Calculated properties

| Crystal | Symmetry | System | Theory | Remark | Result | observed |
|---|---|---|---|---|---|---|
| Tm2O3 | Ia-3 | wavelength: 213, thickness: 1200, diameter: 40, bias: 3, gap: HSE06, bands: semilocal, hole mobility: 3.5 | a photodiode's simulation (drift-diffusion from r2SCAN and HSE06, with an input set by hand) | with an input set by hand | photodiode cut-off frequency 8.70 GHz; quantum efficiency at a wavelength of 213 nm 98 %; bandwidth × quantum efficiency 8.50 GHz; J$_{sat}$ 1784.1 A/cm² | - |
| (411) cubic pyrochlore bismuth pyrotitanate surface | - | - | r²SCAN | perhaps lowered by a distortion | surface energy γ 0.99 J/m2 | - |
| RhBi2 | P-1 | - | phonons alone in r2SCAN, at 300 K | - | electron λ$_{mfp}$ (300 K, r2SCAN) 15.1 nm | - |
| V$_3$SbO$_{10}$ | No. 1 | gap: HSE06, wavelength: 248, period: 100, width: 27, height: 150 | r2SCAN+rVV10 with the gap of HSE06, with independent particles | - | film refractive index at 248 nm 2.73; imaginary refractive index k of the film at 248 nm 1.75 | - |
| Br19LiRb4Sn8Te | P1 | - | HSEsol | - | ΔH$_f$ -1.09 eV atom⁻¹ | - |
| TmTlS$_2$ | No. 166 | - | r2SCAN+rVV10 | - | volume 25.0 Å3/atom | - |
| Ga3AlTeSe3 | P1 | - | r2SCAN+D4 | - | volume 26.8 Å3/atom | - |
| Sb$_3$O$_6$B | No. 2 | - | HSE06 | without LO-TO splitting | highest Γ-point phonon frequency 1343 cm-1 | - |
| Co$_{13}$Ti$_{16}$ | No. 217 | - | r²SCAN | - | E$_p$,mid/E$_p$,max of the three principal plasma energies 0.94; solar absorptance α$_s$ (flat surface) 38 %; visible light transmission (VLT) at 10 nm film thickness 14 %; −ε′/ε″ (250 nm) 0.71; power reflection coefficient at 250 nm 60 %; reflectance contrast between polarisations at 250 nm 0 points | - |
| tungsten dioxide | No. 160 | - | r2SCAN+rVV10 | - | shear modulus μ 71 GPa; tensile modulus 178 GPa | - |
| Rh$_2$GaFeO$_6$ | No. 146 | - | r2SCAN+U | - | shear modulus μ 91 GPa; tensile modulus 242 GPa | - |
| Pb4La4Ti7O24 | P1 | - | r2SCANh | - | static dielectric constant κ 158.4 | - |
| Nb$_7$TaGa$_8$Ba$_{16}$O$_{48}$ | No. 225 | - | HSE06 | - | calculated energy band gap 4.81 eV | - |
| silicon telluride | No. 8 | temperature: 600, bands: hse06, carriers: electrons, doping: 19 | AMSET without the carriers' screening of phonons (r2SCAN's bands fitted to HSE06's, with spin-orbit coupling) | - | n-type Seebeck coefficient S (10¹⁹ cm⁻³, 600 K, AMSET) -537 uV/K; n-type PF_max at 600 K calculated with AMSET 7.3 μW/(cm K²); (S²σ)_max along the best-performing axis (n-type, T = 600 K, AMSET) 10.9 μW/(cm K²); thermoelectric power factor (PF) anisotropy ratio, best/worst axis, with electron doping optimised for the best axis (AMSET, T = 600 K) 3.8; zT_max (n-type, 600 K, assumed κ$_{lat}$) 0.37 | - |
| CoFeB$_2$ | No. 59 | - | r²SCAN | - | volume 7.9 Å3/atom | - |
| VNbNiO$_6$ | No. 12 | - | r²SCAN | - | volume 10.7 Å3/atom | - |
| Bi$_2$AgMg$_2$ | No. 12 | - | r2SCAN+rVV10, from the Fermi surface | - | ⟨ω$_p$⟩ 4.18 eV | - |
| Bi$_2$La$_3$Te$_3$ | No. 139 | - | r2SCAN+rVV10 | - | volume 34.1 Å3/atom | - |
| (01$\bar{1}$3) Al$_3$Tc$_3$Zr$_2$Sc$_4$ surface | No. 164 | - | r²SCAN | - | work function φ 3.80 eV | - |
| Li8Cu8B9C30N9I16 | P2 | - | r2SCAN+rVV10 | - | magnetic moment 0.00 μB per atom | - |
| ZnO | F-43m | - | r²SCAN | - | calculated energy band gap 1.13 eV | band gap = 3.27 eV (zinc blende) |
| AlH$_2$SICl$_2$ | No. 4 | - | r2SCAN+rVV10 | - | shear modulus μ 5 GPa; tensile modulus 13 GPa | - |
| FeTaAs | No. 216 | - | HSE06 | - | calculated E$_g$ (direct) 2.56 eV | - |
| NbTaCa$_2$O$_4$F$_2$ | No. 28 | - | r²SCAN | - | bulk modulus B$_0$ 137 GPa | - |
| Zn2SiS2 | R3m | temperature: 600 | Boltzmann equation in r2SCAN | - | average κ$_L$ at 600 K (BTE, r2SCAN) 9.23 W/m·K; smallest principal value of the lattice thermal conductivity tensor at 600 K from the Boltzmann transport equation with r²SCAN 7.85 W/m·K; κ$_{ph}$ anisotropy ratio (max/min, 600 K, r2SCAN-BTE) 1.26; average phonon linewidth-to-frequency ratio at 600 K from the Boltzmann transport equation with r2SCAN 3.33 %; relative coherence contribution to the lattice thermal conductivity at 600 K (BTE, r2SCAN) 2.70 % | - |
| Os$_4$Hf$_3$Sc | No. 229 | - | r²SCAN | - | shear modulus μ 121 GPa; tensile modulus 307 GPa | - |
| RuBe4Si | F-43m | - | r²SCAN | - | bulk modulus B$_0$ 198 GPa | - |
| RuAs$_4$ | No. 2 | - | r²SCAN | - | mass density 6.99 g/cc; energy above the convex hull of competing phases 30 meV/atom; E$_{coh}$ 3.80 eV atom⁻¹ | - |
| AuLuO$_2$ | No. 166 | temperature: 300 | r²SCAN | - | largest eigenvalue of κ$_{lat}$ (r2SCAN, phonon BTE, T = 300 K) 7.88 W/m·K; directionally averaged lattice thermal conductivity κ$_l$ at 300 K for a monoisotopic composition (Peierls–Boltzmann equation, r2SCAN) 7.10 W/m·K; fractional four-phonon contribution to the inverse lifetime of heat-carrying phonons at 300 K from Boltzmann transport theory at the r2SCAN level 24.1 %; MFP below which phonons contribute 50% of κ$_{lat}$ at 300 K (r²SCAN, BTE) 18.4 nm; lattice contribution to the thermal conductivity along a at 300 K (Boltzmann transport, r2SCAN functional) 7.88 W/m·K; κ$_L$ along b at 300 K (r2SCAN, phonon BTE) 7.88 W/m·K | - |
| Zn3Te2S | Cmc21 | (110) surface | r²SCAN | - | surface energy γ 0.33 J/m2 | - |
| aluminum monotelluride | No. 160 | - | r2SCAN+rVV10 | - | mass density 4.10 g/cc; E$_{coh}$ 3.56 eV atom⁻¹ | - |
| GaBeNS | No. 29 | - | r²SCAN | - | bulk modulus B$_0$ 137 GPa | - |